Calculated properties

DFT-PBEsol run on HfSn2PtS8 in C2/m, +3% biaxial strain in the (100) plane, other dimensions held finished: calculated direct gap E_g,dir = 0.833 eV
r²SCAN+rVV10 run on SnSiC3 in R-3m finished: ΔE_f = 0.8 eV per atom